Crystal	Symmetry	Case	Functional	Remark	Calculated band gap [eV]
hexagonal TiW2	P6_3/mmc	-	LDA	-	0.00
HP1-silicon disulfide	-	uniaxially strained by -1.2% along [001]	rev-vdW-DF2	-	2.87
tetragonal Cs2HfBr5I	I4mm	-	HLE17	-	2.93
trigonal Nb2Co4Al3	P-3m1	-	HSEsol	-	0.00
orthorhombic Ti3Co2Si3	Cmcm	uniaxially strained by -2.4% along [010]	PBEsol	-	0.00
monoclinic C6H10Se6	C2	at a pressure of 6 GPa	evGW0@PBEsol	-	2.01
trigonal Mo2TiS2Se4	P-3m1	using the Hf2TiS2Se4 cell parameters	r²SCAN+rVV10	-	0.00
rhombohedral Ta3WS6	R3	-	PBEsol	-	0.00
Ba2Sr2SnS5	P1	P1 order with 50% unlike pairs	LDA	-	1.77
tetragonal AlHf2NbO8	I-4m2	-0.8% (001) biaxial strain	PBEsol	-	2.62
rhombohedral Ga7As6Sb	R3m	-	r2SCAN	doubtful: the gap is so narrow that the bands may be crossed or inverted	0.04
SrCdW2O8	I-4	-	PBEsol	-	2.90